Ba2Y2O5 (space group P4/mmm) | MS2 | calculated E_g (direct) 2.289 eV
SrGe2I6 (space group C2/m), -1% biaxial strain in the (001) plane | r²SCAN | calculated E_g (direct) 2.672 eV
Nb4WB6 (space group Cmmm) | PET-OMat-S (machine-learned potential) (remark: without LO-TO splitting) | highest optical phonon frequency at Γ 785 cm⁻¹
Pt3AuGa4 (space group P4/mmm) | BEEF-vdW | electronic density of states near the Fermi level (within about 0.2 eV) 0.357 states/eV per atom